DFT results

DFT-HSE06 predicts that monoclinic carbon dioxide (space group C2/m) has a density of 2.424 g/cm³, a mean distance to the nearest neighbour of 1.369 Å, a lattice constant a of 8.700 Å, a lattice constant b of 11.91 Å, a lattice constant c of 7.229 Å and a β of the conventional cell of 105.0 °. In the lab, CO2 (dry ice, Pa-3) shows a density of 1560 kg/m³.